DFT results

AuCuZn (space group #156) was studied in HSE06, where its volume per atom equals 14.6 Å3/atom.